Simulation summary

Crystal	Space group	System	Method	Remark	Result
a free-standing (101) film of 6 cation layers cut from polar orthorhombic (Pmn21) HfO2	-	indexed on a 3.4 × 5.1 × 3.8 Å cell, with 1 × (F⁻ added on the positive face and O replaced by F on the negative face) per 26 Å² cell	LDA on r2SCAN+rVV10 geometries	not checked against measurements; includes the effect of the field from its faces' net charge; it may have no barrier to the lower form; only metastable	excess energy per surface area (mean of both faces, relative to the crystal and free HF and H2O at 0 K) 1.319 J/m²; energy relative to the bulk monoclinic (P21/c) phase and free HF and H2O at 0 K 459.6 meV per cation
a single Cu adatom on Ti(0001) under 1.5% of biaxial compression	-	-	RPBE	not checked against measurements	hopping diffusion barrier in the easiest direction 0.015 eV
α-cristobalite SiO2(101) with 4.9 single silanols per nm²	-	O atom (in H3O3Si; bonded to H and O; accepting an H bond from O, donating an H bond to O) of the adsorbed product of the step O-SiH3* + O3 → O-SiH2(OOOH)* (earlier: SiH3(NiPr2) binds at O-H and loses NiPr2 as HNiPr2), coverage 0.61 per nm²	r2SCAN ΔSCF on r2SCAN+rVV10 geometries	its lab check passed, but had no case like this; the product may have lower forms	initial-state part of the O 1s shift (relative to the substrate's own line) 1.70 eV
isolated Au atom on defective free-standing ML 1H-MoS2 (one V_S, upper S sublayer)	-	at the transition state for passing through	r2SCAN+rVV10	-	height above the sheet's mid-plane -0.10 Å; Bader charge of Au -0.34 e; Hirshfeld moment of Au 0.04 μB; net spin moment 1 μB; shortest Au-S distance 2.41 Å; shortest Au-Mo distance 2.46 Å
amorphous indium gallium zinc oxide with an atomic ratio of In:Ga:Zn = 3:1:2	-	O atom (neighbours Zn at 1.98 Å (which has 4 O), Ga at 2.01 Å (5 O), In at 2.14 Å (5 O), In at 2.37 Å (4 O); 2.31 Å from the defect) at an O vacancy holding one H (charge -1; as H on metal; the missing O was bonded to 2 In and 2 Zn; nearest metals In at 1.3 Å, In at 1.7 Å, In at 2.8 Å, Zn at 3.8 Å and Ga at 3.8 Å)	r2SCAN ΔSCF	not checked against measurements; a learned potential made the glass; metals trap two of the electrons, and in HSE06 such forms are almost never as stable as charge +1; without the cell's charged background, about 0.2 eV higher per unit of positive charge	core-level O 1s binding-energy shift (relative to its element's mean in the defect-free film) -0.86 eV
amorphous In-Zn oxide (In:Zn = 1:3)	-	O atom (bonded to 4 Zn; 3.78 Å from the defect) at interstitial H (charge -1; as a hydroxyl; nearest metals In at 2.3 Å, Zn at 2.4 Å, Zn at 2.6 Å, In at 2.7 Å and Zn at 2.7 Å)	HSE06 on r2SCAN geometries	such values missed their lab check; a learned potential made the glass; it may ionize in a larger cell; metals trap two of the electrons, and in HSE06 such forms are almost never as stable as charge +1	quadrupole coupling C_Q of ¹⁷O 5.75 MHz
Al2Ti	Cmmm	Ti on Al's site paired with one Al vacancy, with the a axis shorter than b	r2SCAN + transition-state theory with r2SCAN vibrations	this method missed its lab check on diffusion in compounds; uses lower magnetic states in which it wasn't relaxed	log10 of the defect's own diffusion coefficient in cm²/s at 300 °C (along c) -14.2
antipolar Pbca phase of HfO2 with 12.5% Sn substitution on the cation sublattice	-	stress-free, one quasi-random Hf28Sn4O64 cell	r2SCAN+rVV10	-	effective coordination number of Sn 6.8; mean bond length of Sn 2.128 Å; effective coordination number of Hf 6.9; mean bond length of Hf 2.134 Å; effective coordination number of O 3.5; mean bond length of O 2.131 Å